When MgSb₂Te₄ (space group C2/m) is calculated with r2SCAN+rVV10, the conduction-band effective mass along c is 0.11 m_e, the effective electron mass in the b direction is 0.14 m_e and the electron effective mass perpendicular to the bc plane is 0.44 m_e.
When MnH₂S₂ (space group C2/m) is calculated with r2SCAN+rVV10, the effective electron mass in the b direction is 0.41 m_e and the electron effective mass along the a axis is 16 m_e.
When InAsSe₃ (space group C2/m) is calculated with r2SCAN+rVV10, the effective electron mass in the b direction is 0.13 m_e, the mn* at 9° to the bc-plane normal is 0.37 m_e and the electron m* at 9° relative to the c axis is 4.7 m_e.
We ran r2SCAN meta-GGA on Ca₄DyO₁₀B₃ (space group Cm) and found that its electron m* at 6° relative to the c axis is 0.46 m_e, its effective electron mass in the b direction is 0.74 m_e and its mn* at 6° to the bc-plane normal is 1.0 m_e.
We ran r2SCAN+U on PdFeBi₂O₆ (space group P2₁/c) and found that its effective electron mass in the b direction is 0.86 m_e, its electron effective mass along the a axis is 1.1 m_e and its electron effective mass perpendicular to the ab plane is 5.3 m_e.
When KAtCl₄ (space group I4/mcm) is calculated with r2SCAN+rVV10, the electron mass m* in the basal (ab) plane is 1.7 m_e and the conduction-band effective mass along c is 0.77 m_e.
We ran r2SCAN+rVV10 on BiNa₂Fr (space group Pmmn) and found that its electron effective mass along the a axis is 0.058 m_e, its conduction-band effective mass along c is 0.074 m_e and its effective electron mass in the b direction is 0.10 m_e.
We ran r2SCAN+rVV10 on KGaZrBr6 (space group P-31c) and found that its electron mass m* in the basal (ab) plane is 9.6 m_e and its conduction-band effective mass along c is 18 m_e.
We ran r2SCAN+rVV10 on GdTlS₂ (space group R-3m) and found that its electron mass m* in the basal (ab) plane is 1.6 m_e and its conduction-band effective mass along c is 1.0 m_e.
When CrHg₃O₂F₆ (space group C2/m) is calculated with r2SCAN+U+rVV10, the mn* at 20° to the bc-plane normal is 25 m_e and the effective electron mass in the b direction is 28 m_e.
We ran r2SCAN+U on RbBaCrO4 (space group Pnma) and found that its effective electron mass in the b direction is 3.1 m_e, its electron effective mass along the a axis is 4.9 m_e and its conduction-band effective mass along c is 13 m_e.
When FrB₃H₈ (space group Cmcm) is calculated with r2SCAN+rVV10, the effective electron mass in the b direction is 0.64 m_e, the conduction-band effective mass along c is 1.9 m_e and the electron effective mass along the a axis is 2.1 m_e.
When Fe₂GdBa₃O₉ (space group P3m1) is calculated with r2SCAN+U, the electron mass m* in the basal (ab) plane is 2.5 m_e and the conduction-band effective mass along c is 12 m_e.
When Fe₂Ba₂As₄O₁₁ (space group I4/mcm) is calculated with r2SCAN+U, the electron mass m* in the basal (ab) plane is 19 m_e.
We ran r2SCAN+rVV10 on cadmium indium selenide (space group I-42m) and found that its electron mass m* in the basal (ab) plane is 0.14 m_e and its conduction-band effective mass along c is 0.16 m_e. Experimentally, CdIn2Se4 (phase not stated) has an electron mass of 0.15 m_e (approximate, thermoelectric power). Experimentally, CdIn2Se4 (α, P-42m) has an electron mass of 0.15 m_e (300 K, thermoelectric power).
When C₁₅H₁₀BrFO₂S (space group P-1) is calculated with r2SCAN+rVV10, the electron effective mass along a direction 27° from [111] is 2.4 m_e, the electron effective mass along a direction 5° from [1−11] is 3.5 m_e and the electron effective mass along a direction 25° from [10−1] is 12 m_e.
When AlSiP (space group R3m) is calculated with r2SCAN meta-GGA, the electron mass m* in the basal (ab) plane is 0.26 m_e and the conduction-band effective mass along c is 0.92 m_e.
We ran r2SCAN+rVV10 on Mg₃CaBr₈ (space group R-3m) and found that its electron mass m* in the basal (ab) plane is 0.30 m_e and its conduction-band effective mass along c is 0.38 m_e.
When C₇H₇NO₃ (space group P-1) is calculated with r2SCAN+rVV10, the electron effective mass along a direction 23° from [101] is 2.0 m_e, the electron effective mass along a direction 6° from [10−1] is 4.6 m_e and the electron effective mass me* (12° off the b-axis) is 15 m_e.
When UTlNaBr₆ (space group P-31c) is calculated with r2SCAN+U, the electron mass m* in the basal (ab) plane is 20 m_e and the conduction-band effective mass along c is 29 m_e.
When Nb₂CoCa₂O₈ (space group C2/c) is calculated with r2SCAN+U, the electron m* at 28° relative to the c axis is 4.2 m_e, the electron effective mass along a direction 13° from [101] is 8.8 m_e and the effective electron mass in the b direction is 20 m_e.
When TbOI (space group P4/nmm) is calculated with r2SCAN+rVV10, the electron mass m* in the basal (ab) plane is 2.1 m_e and the conduction-band effective mass along c is 1.1 m_e.
When Cu₂GdLaO₂S₂ (space group P4mm) is calculated with r2SCAN meta-GGA, the electron mass m* in the basal (ab) plane is 0.41 m_e and the conduction-band effective mass along c is 1.0 m_e.
We ran r2SCAN meta-GGA on CaYIO6 (space group P-31c) and found that its electron mass m* in the basal (ab) plane is 0.74 m_e and its conduction-band effective mass along c is 0.93 m_e.